| Crystal | Symmetry | Case | Functional | Remark | Highest zone-center phonon frequency [cm-1] |
|---|---|---|---|---|---|
| BaPbLu4O8 | Amm2 | +1.5% biaxial strain in the (001) plane | DFT-PBEsol | without LO-TO splitting | 557 |